compound  symmetry  case  method  remark  result
wurtzite zinc(II) oxide  -  P_O defect, net spin 0 μB at charge +1 and 1 μB at charge 0  DD-r2SCAN  one charge is never the lowest (negative U)  (1+/0) CTL above the VBM 1.53 eV; (1+/0) CTL below the CBM 1.82 eV
the aqueous oxidation of the Ge-H bond of Ge(GeH3)3-H (a cluster model of germanium) by H2SO5  -  3 further explicit waters, etchant at 1 mol/L, its parts already together, one-step oxidation  PBE0-D3(BJ)/SMD//B3LYP-D4  this method missed its lab check; the change with temperature is unreliable; B3LYP-D4 and ωB97M-V disagree, so the saddle may be misplaced; ωB97M-V's barriers for Ge and SiGe are far above those from measured etch rates  log10(k_Eyring/s⁻¹) per bond at 80 °C with 1 mol/L pre-associated etchant -0.7; log10(k_Eyring/s⁻¹) per bond at 130 °C with 1 mol/L pre-associated etchant -0.1
Nb_Co in CoSi(100) (Co/Si-terminated, site depth 0.1 Å)  -  -  RPBE on rescaled rev-vdW-DF2 geometries  the same calculation in rev-vdW-DF2 missed its lab check on pure metals; the clean slab may be magnetic  substitution energy of Nb for Co relative to solid Nb and ferromagnetic bulk Co 0.96 eV
decomposition of surface-bound (CH3)3CNH2 to surface-bound CH3C(CH2)(CH3)NH2 and H on Ru(0001) with 2.9 coadsorbed CH2CHCH2 per nm²  -  1.02 nm² cell  harmonic transition-state theory on optB88-vdW//rev-vdW-DF2  the same calculation in rev-vdW-DF2 missed its lab check on clean surfaces' barriers; may be too fast, as any rise to the separated fragments isn't counted  log10 of the forward rate constant in s⁻¹ at 200 °C 4.5; log10 of the forward rate constant in s⁻¹ at 300 °C 5.8; log10 of the forward rate constant in s⁻¹ at 400 °C 6.8
clean (111) surface of rhodium  -  band of the antisymmetric C-H stretch of CH3 bonded to N (2 modes per cell) at the reacting site after the step SiMe3(NMe2) → SiMe3* + NMe2*, 1.0 nm² cell  r2SCAN+rVV10  the product may have lower forms  average length of the bonds undergoing the stretching vibration 1.098 angstrom; Cartesian IFC between the bonded atoms in the bond direction 28.5 eV/Å²
SiBr4 adsorbate on a bare m-ZrO2(-111) slab  -  coverage 0.75 per nm², intact  rev-vdW-DF2//r2SCAN+rVV10  not checked against measurements; at best metastable, as a reacted form is lower in r2SCAN+rVV10  electronic adsorption energy ΔE_ads, exothermic negative -0.70 eV
Nb self-diffusion along the Σ5 (310)[001] symmetric tilt grain boundary in bcc Nb  -  -  PBEsol  the same calculation in r2SCAN missed its lab check  activation energy for diffusion along [001] (including any defect formation energy) 0.39 eV
elementary step COOH* + * → CO* + OH* on Al-terminated Ni2Al3(10-11)  -  -  harmonic transition-state theory on optB88-vdW//rev-vdW-DF2  the same calculation in rev-vdW-DF2 missed its lab check on barriers  log10 of the forward rate constant in s⁻¹ at 200 °C 6.9; log10 of the forward rate constant in s⁻¹ at 300 °C 8.0; log10 of the forward rate constant in s⁻¹ at 400 °C 8.7; 300 °C reverse rate constant per site at unit coverages, log10(k/s⁻¹) -1.9
anatase titania  I41/amd, No. 141  Fe_Ti defect, net spin 4 μB at charge 0 and 5 μB at charge -1  HSE06  such values missed their lab check  photoluminescence linewidth at 0 K for recombination of a conduction-band electron with the defect in charge state 0 0.62 eV
amorphous InGaZnO4  -  O atom (bonded to 1 In and 2 Ga; 2.31 Å from the defect) at an O vacancy with one H 2.4 Å away (charge -1; as H on metal; the missing O was bonded to 3 In and 1 Ga; the metals nearest to the vacant site are Ga at 1.4 Å, In at 1.9 Å, In at 2.1 Å, In at 2.5 Å and Ga at 3.4 Å)  HSE06 on r2SCAN geometries  such values missed their lab check; a learned potential made the glass; it may ionize in a larger cell; metals trap two of the electrons, and in HSE06 such forms are almost never as stable as charge +1  C_Q(¹⁷O) 6.37 MHz
non-crystalline In-Ga oxide of metal composition In:Ga = 1:2  -  Ga atom (bonded to 4 O at 1.83 to 1.88 Å), defect-free, quenched sample 7  LAK on r2SCAN geometries  such values missed their lab check; a learned potential made the glass  C_Q(⁷¹Ga) 23.2 MHz
SiO2 film on the Si(111) substrate  -  Si atom (bonded to 3 O at 1.61 to 1.63 Å and 1 Si at 2.48 Å; 1.2 Å from the defect's centre; 2.1 Å into the amorphous SiO2 from the interface) at an O vacancy (charge 0; 1.0 Å into the amorphous SiO2 from the interface) in a stack  HSE06 ΔSCF  atoms' shifts narrowly missed their lab check; one small model of the interface; the frozen core made Si's shifts 12% too large in test molecules  EB(Si 2p, with defect) − EB(Si 2p, same atom without defect) -0.71 eV
monoclinic hafnium dioxide  -  Fe_i defect, net spin 2 μB at charge 0 and 1 μB at charge -1  HISS  the host also self-traps holes; such values missed their lab check  vertical emission energy for radiative capture of a hole by the defect in charge state -1 5.16 eV
alpha-aluminium oxide  -  Ta_i defect, net spin 1 μB at charge +4 and 0 μB at charge +3  DD-r2SCAN  the same atoms are lower as another defect; an unsure charge correction  generalized coordinate change ΔQ, charge states +4/+3 4.55 amu^½ Å; max. atomic displacement, +4/+3 0.80 angstrom
SiHCl3* dissociation into SiHCl2* and Cl* on the Si-terminated (112) surface of tetragonal MoSi2 with 19.4 preadsorbed Mo atoms per nm²  -  1.24 nm² cell  RPBE//rev-vdW-DF2  no saddle was found on the path; it binds differently on the clean surface; further bonds break past the saddle  change in peak energy of the proposed reaction pathway from the clean surface, both referenced to the gas phase -0.74 eV
gas-phase ligand exchange between TaHCl4 and SiH4 to form TaH2Cl3 and SiH3Cl  -  -  transition-state theory with Eckart tunneling on PBE0-D3(BJ)//ωB97X-D3(BJ)  not checked against measurements  decadic logarithm of the reaction rate constant in cm³ per molecule per second at 100 °C in the high-pressure limit -25.2; decadic logarithm of the reaction rate constant in cm³ per molecule per second at 200 °C in the high-pressure limit -22.8; decadic logarithm of the reaction rate constant in cm³ per molecule per second at 300 °C in the high-pressure limit -21.1; decadic logarithm of the reaction rate constant in cm³ per molecule per second at 400 °C in the high-pressure limit -19.9
interstitial B at the metastable form of the coincidence interface of RuAl(110) with O-terminated α-quartz SiO2(0001)  -  most stable site, one solute atom per 1.26 nm², matched at 10:6 surface cells, rotated by 0°, SiO2 strained by 1.1% and -1%  r²SCAN  an idealized interface, with no sites tried inside the SiO2; the partner has distorted; the clean interface may be only metastable; may not be fully relaxed; the host has moments that may be an artifact; the interface was relaxed in a higher electronic state  nearest Al neighbor distance of the B solute 2.50 angstrom; QTAIM charge of the B solute -0.09 e; volume of the Voronoi polyhedron around the B solute 10.9 Å³
gas-phase ion-pair formation e⁻ + Pt(NH2)(acac) → Pt(NH2)⁺ + acac⁻ + e⁻  -  acac: acetylacetonato  B2GP-PLYP-D3(BJ)//ωB97X-D3(BJ)  not checked against measurements  reaction threshold energy from thermochemistry at 0 K 9.42 eV
layered hexagonal (held flat) AlN with Y on 8.33% of the cation sites, with the dopants filling adjacent basal planes in turn  -  stress-free, Al44Y4N48 cell  r2SCAN+rVV10  not checked against measurements  total energy relative to the wurtzite structure 224.0 meV per formula unit
alpha-gallium(III) nitride  -  B_Ga-Be_Ga, charge 0, Cs symmetry, local vibrational mode: the 2nd highest of 11, shared by the defect's Be and B  HSE06 at r2SCAN's lattice  -  harmonic vibrational wavenumber 805 1/cm
non-crystalline In-Zn oxide of metal composition In:Zn = 2:1  -  Zn atom (bonded to 3 O and 1 H; to 4 O without the defect; 1.82 Å from the defect) at interstitial H (charge -1; as H on metal; nearest metals In at 1.7 Å, Zn at 1.8 Å, In at 2.1 Å, In at 3.3 Å and In at 3.4 Å)  HSE06 on r2SCAN geometries  such values missed their lab check; a learned potential made the glass; usually not the lowest form at this charge  ⁶⁷Zn quadrupolar coupling constant C_Q 52.6 MHz
AlN(0001) with 3/4 ML of F (1 ML = one per top-layer Al atom)  -  Ga atom (in C2H6Ga; bonded to 2 C, and to 2 F of the surface) of reacted GaMe3 (split into C2H6Ga (on Al and F) and CH3 (on Al)), coverage 1.00 per nm²  r2SCAN ΔSCF on r2SCAN+rVV10 geometries  its lab check passed, but had no case like this; the slab has an unscreened polarization field; the slab's own field lowers the top's lines by roughly 0.55 eV against the substrate's; its calibration, in a metal, may not carry over; other products may be lower  Ga 2p3/2 core-level binding energy (CLBE, from the surface's pre-adsorption vacuum level, aligned to one measured peak) 1124.42 eV
TMCS adsorbed on a bare NiO(100) surface  -  coverage 0.73 per nm², intact  r2SCAN+rVV10  no Hubbard U  substrate deformation energy E_def,sub 0.04 eV; deformation energy of the adsorbate 0.06 eV; interaction energy of the strained adsorbate and surface in the distortion/interaction analysis -0.89 eV; change in nonlocal dispersion energy on adsorption -0.42 eV
molybdenum hemicarbide (Mo2C)  Pbcn, No. 60  rhenium interstitial migration, axes a < c < b  RPBE on r2SCAN geometries  not checked against measurements  migration barrier Em (∥ [001]) 0.58 eV; 3D migration barrier 0.89 eV; highest saddle-point energy along the Re diffusion path relative to bulk Re 6.63 eV; relative energy of the true interstitial configuration, referenced to the most stable configuration with the atom on a host site 0.13 eV; migration barrier for purely interstitial diffusion, without occupying a host lattice site 0.45 eV
N vacancy with added S near the interface of SiO2 on the polar faces of GaN  -  1.3 Å into the GaN from interface 1, the Ga face, (0001), of GaN against SiO2  HISS  one site in one model; the defect moves or rebonds away from this site; includes a wider rearrangement of the stack; a lower state of another sort isn't counted; its rebonding leaves an atom further out short of a bond; not checked against measurements  binding energy of S in the p-type limit (EF at the GaN VBM, free-atom reference, positive if bound) 0.88 eV; S binding energy Eb (free-atom reference, positive if bound, EF at GaN midgap) 4.93 eV
purple gold (AuAl2)  Fm-3m, No. 225  Cu_Au defect  r²SCAN  -  Bader charge on Cu -3.16 e; Cu site moment, m(Cu) 0 Bohr magnetons; relaxation volume -6.8 Å³; minimum Cu-Al distance 2.51 angstrom
h-boron nitride  -  Si_B-V_N, at the measured lattice, charge +1, spin 1/2, about C2 symmetry, nucleus: N with 3 B at 1.41 to 1.45 Å, 1.41 Å from the atom with the most spin, mean of 2 alike  r2SCAN on HSE06 geometries  in a test radical the isotropic part was over 25% off the all-electron value  isotropic part of the nitrogen-14 hyperfine tensor 14.5 MHz; ¹⁴N anisotropic hyperfine constant b (A∥ = a + 2b) 2.56 MHz
amorphous In-Zn oxide (In:Zn = 5:1)  -  O vacancy holding one H (charge 0; with one electron trapped on metals)  r²SCAN  not checked against measurements; a learned potential made the glass; such forms are almost never the stable ones; most sites may ionize in a larger cell; some sites ionize in HSE06; some sites have a separate and much higher structure than the next lower charge's  mean overall electron spin resonance rms line width due to In, Ga and H hyperfine structure across 7 sites 300.7 mT; second-moment width √M2 of the whole EPR spectrum from In, Ga and H hyperfine couplings (lowest of 7 sites) 168.8 mT; highest root-mean-square width of the overall ESR hyperfine envelope from In, Ga and H nuclei among 7 sites 427.3 mT; 1σ spread over 7 sites in the rms width of the full EPR spectrum due to In, Ga and H hyperfine splittings 97.8 mT
lone Hf adatom on W-terminated WC(0001) with nothing else adsorbed  -  -  rev-vdW-DF2  the same calculation in r2SCAN+rVV10 missed its lab check on metal adatoms  atomic adsorption energy with respect to the isolated atom (negative means binding) -5.519 eV
a-Ti36Si24O40  -  melt-quenched  r2SCAN on PBEsol geometries  its elements have begun to separate, so it may depend on the cell's size; a learned potential made the glass  approximate fraction of the projected DOS at the Fermi energy on Ti atoms 89 %; approximate fraction of the projected DOS at the Fermi energy on Si atoms 6 %; approximate fraction of the projected DOS at the Fermi energy on O atoms 5 %
amorphous indium gallium zinc oxide with an atomic ratio of In:Ga:Zn = 3:2:1  -  Ga atom (bonded to 4 O at 1.84 to 1.88 Å), defect-free, quenched sample 5  r2SCAN with semicore states  such values missed their lab check; a learned potential made the glass  C_Q(⁷¹Ga) 10.7 MHz
2×1 reconstruction of the clean Ge(001) surface  -  reaction GeH3SiH3(g) → GeH2SiH3* + H* (dissociative adsorption) at neighbouring atoms of two dimers in one row (bare Ge and bare Ge), 2.56 nm² cell  transition-state theory on r2SCAN+rVV10  this method missed its lab check on barriers  log₁₀ of the rate of crossing the barrier from the gas, per free site, in s⁻¹, at p = 1 Torr and T = 300 °C 1.6; log₁₀ of the rate of crossing the barrier from the gas, per free site, in s⁻¹, at p = 1 Torr and T = 400 °C 1.5; log₁₀ of the rate of crossing the barrier from the gas, per free site, in s⁻¹, at p = 1 Torr and T = 500 °C 1.4; log10 of the rate constant in s⁻¹ from the adsorbed state at 300 °C 7.9; log10 of the rate constant in s⁻¹ from the adsorbed state at 400 °C 8.4; log10 of the rate constant in s⁻¹ from the adsorbed state at 500 °C 8.9